Computed values

formula	space group	system	theory	remark	result
Co7Ir	Fm-3m	neutral iridium antisite on the cobalt site (next to 12 Co), 32-atom cell	HSE06 hybrid DFT	doubtful	net spin magnetisation per cell 59.97 Bohr magnetons
BaZnP2O7 (barium zinc diphosphate)	P-1	lutetium atom occupying a barium lattice site, 1 in 4	BLYP+D3	-	net spin magnetisation per cell 1 Bohr magnetons; maximum spin magnetic moment on a single atom 0.289 Bohr magnetons
Al5As8Ga3	Pm	neutral aluminum monovacancy (site 3 of 5), 32-atom cell	DFT-LDA	doubtful	net spin magnetisation per cell 0.000 Bohr magnetons; maximum spin magnetic moment on a single atom 0.000 Bohr magnetons
AgVF6	R-3	neutral Ag vacancy, 32-atom cell	N12	-	net spin magnetisation per cell 1 Bohr magnetons; maximum spin magnetic moment on a single atom 0.241 Bohr magnetons
ZnTe (zinc telluride)	P6_422	tin atom occupying a tellurium lattice site, 1 in 12	TM	doubtful	net spin magnetisation per cell 0.201 Bohr magnetons; maximum spin magnetic moment on a single atom 0.049 Bohr magnetons
Li4O5W	P-1	cobalt atom occupying a lithium lattice site (site 2 of 5), 1 in 16	r2SCAN meta-GGA	-	net spin magnetisation per cell 2 Bohr magnetons; maximum spin magnetic moment on a single atom 2.104 Bohr magnetons
Al6AsP4Sb	Pm	neutral phosphorus monovacancy (site 2 of 4), 48-atom cell	r2SCAN+rVV10	-	net spin magnetisation per cell 1 Bohr magnetons; maximum spin magnetic moment on a single atom 0.107 Bohr magnetons
NbCr2Se6	-	neutral Se vacancy (next to 2 Cr and 1 Nb) in a sheet, 27-atom cell	WC	doubtful	net spin magnetisation per cell 15.03 Bohr magnetons